Simulation summary

| Compound | Space group | Case | Functional | Result |
|---|---|---|---|---|
| (311)-oriented C15 LaMg2 surface | - | - | DFT-r2SCAN | γ_surf 0.87 J m⁻² |
| Ag2MgGeS4 | I-4 | (101) surface | r2SCAN+rVV10 | γ_surf 0.59 J m⁻² |
| Ag4 Mg1 Sc3 | P4/mmm | - | DFT-r2SCAN | volume 19.5 A^3/atom |
| In2Hf5N3 | R-3m | - | DFT-r2SCAN | ΔEf -1.28 eV per atom |
| BaSr2MgSi2O8 | P-3m1 | - | G0W0@r2SCAN (with r2SCAN's spin-orbit coupling added) | computed direct bandgap Eg,dir (G0W0 with SOC) 8.04 eV; computed G₀W₀+SOC gap difference Eg(direct) − Eg(fundamental) 0.19 eV |
| calcite-type GaBO3 | R-3c | - | r2SCAN, without spin-orbit coupling, over all directions | me* 0.59 m0 |
| (101)-oriented Li2 N2 Sn1 surface | I-42d | - | DFT-r2SCAN | γ_surf 1.23 J m⁻² |
| (120)-oriented Ca1 Mg1 Zn1 surface | Amm2 | - | DFT-r2SCAN | γ_surf 0.77 J m⁻² |